[r2SCAN] MgSc2F8 in Amm2, No. 38: magnetic moment = 0.0 μB/atom
[r2SCAN+rVV10] 2H-LiNbS2: hole mass in the heaviest direction = 0.63 mₑ, holes' distance to the next band at their edge = 1.01 eV, electrons' least distance to the next band, among the states near their edge = 0.48 eV, least vertical distance from the holes' band to the next, near its edge = 0.67 eV